Calculated properties

Compound & Space group & Theory & Remark & E_form [eV/atom] & experiment \\
\hline
Sn₃ReS₆Se₂ & P3m1, no. 156 & PET-OMat-S (machine-learned potential) & doubtful: it includes the strain energy of another functional's geometry & -0.07 & - \\
Nb2MnNi6As4 & Pmn21 & GGA-PBE & - & -0.25 & - \\
CoCu4 & R-3m & GGA-PBEsol & - & 0.06 & - \\
laffittite (AgHgAsS₃) & - & PW91 & doubtful: it includes the strain energy of another functional's geometry & -0.14 & - \\
AgInSn₂ & P-6m2, no. 187 & GGA-PBEsol & - & 0.05 & - \\
Ti₃AlN & Pm-3m, no. 221 & SevenNet-l3i5 (machine-learned potential) & - & -1.00 & - \\
ZrTi₂PdSi₄ & Pmmm, no. 47 & GGA-PBEsol & - & -0.55 & - \\
Pb₂HfZrO₆ & P4mm, no. 99 & GGA-PBE & doubtful: it includes the strain energy of another functional's geometry & -2.63 & - \\
cubic BaTiO₃ & - & r²SCAN & doubtful: it includes the strain energy of another functional's geometry & -3.39 & BaTiO3 (α): formation enthalpy -1651.8 kJ/mol (298 K) \\
orthorhombic SiS₂ & Ibam, no. 72 & PET-OMAD-S (machine-learned potential) & doubtful: it includes the strain energy of another functional's geometry & -0.67 & formation enthalpy -250.6 kJ/mol (298 K) \\
NbIr & P4/mmm & r²SCAN & - & -0.59 & - \\
SnGe₁₁ & P3m1, no. 156 & GGA-PBEsol & - & 0.04 & - \\